Computed values

Compound & Case & Functional & Shortest vanadium–ligand oxygen bond distance [Å] & Longest bond length from V to the ligand's O [Å] & V–O(oxido) bond length [Å] & Bond distance between vanadium and the hydroxyl oxygen [Å] \\
\hline
[VO(O2)2(OH)]²⁻ dissolved in water & roughly pentagonal pyramidal, singlet, ligand bound by 4 O; ligand, in any protonation state: peroxide & B3LYP-D4/C-PCM with no outer waters & 1.884 & 1.897 & 1.613 & 1.944 \\